Simulation summary

With r2SCAN ΔSCF on r2SCAN+rVV10 geometries, we obtain for a C atom (in C10H9Ru; bonded to 2 C and Ru, and to 3 Ru of the surface) of the adsorbed product of the step RuCp2 → C10H9Ru* + H* (RuCp2 dissociates at a C-H bond of a ring) on Ru(0001), with a quarter layer of O in hcp hollows (2×2) (coverage 0.99 per nm²) (remark: its lab check passed, but had no case like this; the product may have lower forms) a core-level C 1s binding energy (from the Fermi level, calibrated to one measured line) of 284.31 eV.
Calculations on a C atom (in C4H10O2Si; bonded to 3 H and C; one of 2 alike) of the adsorbed product of the step O-H* + O-Si(OEt)3* → (O)2Si(OEt)2* + EtOH (earlier: Si(OEt)4 binds at O-H and loses OEt as EtOH) on amorphous SiO2 with 4.1 OH per nm² (coverage 0.69 per nm²) with HSE06 ΔSCF on r2SCAN+rVV10 geometries (remark: its lab check passed, but had no case like this; one small patch, and a learned potential made the glass; the surface is metastable, as it has a lower form; the product may have lower forms) yield a core-level C 1s binding energy (from the vacuum level of the adsorbate-free surface, calibrated to one measured line) of 290.58 eV.
With r2SCAN ΔSCF on r2SCAN+rVV10 geometries, we obtain for a C atom (bonded to 2 H, O and C) of intact adsorbed EtOH on half-monolayer (2×1) phase of O in triply coordinated sites on Mo(110) (at a coverage of 0.89/nm²) a core-level C 1s binding energy (from the Fermi level, calibrated to one measured line) of 286.86 eV.
With HSE06 ΔSCF on r2SCAN+rVV10 geometries, we obtain for a C atom (bonded to H, C and N; 1.1 Å below the adsorbate-free surface's top heavy atom) of intact adsorbed imidazole on a-HfO2 functionalized with OH at 6.7 groups/nm² (at a coverage of 0.84/nm²) (remark: its lab check passed, but had no case like this; one small patch, and a learned potential made the glass) a core-level C 1s binding energy (from the vacuum level of the adsorbate-free surface, calibrated to one measured line) of 290.23 eV.
Calculations on a C atom (bonded to 3 H and C) of intact adsorbed EtCOOH on clean (100) surface of silicon with p(2×2) ordering of buckled dimers (at a coverage of 0.85/nm²) with PBEsol ΔSCF on r2SCAN+rVV10 geometries yield a core-level C 1s binding energy (from the vacuum level of the adsorbate-free surface, calibrated to one measured line) of 289.58 eV.
With r2SCAN ΔSCF on r2SCAN+rVV10 geometries, we obtain for a C atom (in C3H9OSi; bonded to 3 H and Si; one of 2 alike) of reacted SiMe3(OMe) (split into C3H9OSi (on Al and O) and CH3 (on Al)) on pristine (0001) facet of α-phase Al2O3 (at a coverage of 0.73/nm²) (remark: its lab check passed, but had no case like this; other products may be lower) a core-level C 1s binding energy (from the vacuum level of the adsorbate-free surface, calibrated to one measured line) of 289.41 eV.
With RPBE ΔSCF on r2SCAN+rVV10 geometries, we obtain for a C atom (bonded to H and 2 C, and to Co of the surface) of intact adsorbed hexafluoroacetylacetone (enol) on clean Si-Co-Si trilayer-terminated CoSi2(111) (at a coverage of 0.91/nm²) (remark: its lab check passed, but had no case like this) a core-level C 1s binding energy (from the Fermi level, calibrated to one measured line) of 284.30 eV.